Calculated properties

r2SCAN ΔSCF on r2SCAN+rVV10 geometries run on bare CoSi2(111), ending in a Si-Co-Si trilayer, I atom (bonded to Si) of intact adsorbed SiI4, coverage 0.91 per nm² (remark: not checked against measurements; at best metastable, as a reacted form is lower) finished: I 3d5/2 BE shift, initial-state part (adsorbate-free surface WF added, reference: I bonded to Si in gas-phase SiI4) = 0.54 eV
harmonic transition-state theory on optB88-vdW//rev-vdW-DF2 run on *CCCHO → *CHCC + *O over Ir(100) (remark: the same calculation in rev-vdW-DF2 missed its lab check on barriers) finished: base-10 logarithm of the forward reaction rate constant in s⁻¹ at 200 °C = 4.6, base-10 logarithm of the forward reaction rate constant in s⁻¹ at 300 °C = 6.0, base-10 logarithm of the forward reaction rate constant in s⁻¹ at 400 °C = 7.1, log10 of the reverse reaction rate per site in s⁻¹ at unit coverages and 300 °C = 8.2
r2SCAN on r2SCAN+rVV10 geometries run on clean Co(0001), reacted SnCl4 (split into Sn (on Co) and 4 × Cl (on Co)), surface concentration Γ = 1.19 nm⁻² (remark: other products may be lower) finished: work function after adsorption = 4.84 eV
r2SCAN with HSE06 band edges run on bixbyite Sc2O3, Si(O) defect (remark: an unsure finite-size correction; the host's gap may be too narrow; the carriers probably lie mostly on the host's atoms) finished: (4+/3+) transition level above the valence band = 3.53 eV, (4+/3+) transition level below the conduction band = 2.17 eV